Calculated properties

PbAl2Te4 [P4/nbm] / r2SCAN+rVV10 / density 5.72 g/cm3 / energy relative to competing phases 15 meV/atom / atomisation energy per atom 3.46 eV per atom